DFT-LDA predicts that the (11-20) surface of rhombohedral GeTe (thickness t = 8.4 Å) has a theoretical band-gap energy of 0.68 eV. Experimentally, bulk GeTe (R3m) has an optical gap of 0.5 eV. r2SCAN meta-GGA predicts that the (100) surface of IrPtGe2 in Pmn2_1 (thickness t = 5.5 Å) has a theoretical band-gap energy of 0.00 eV.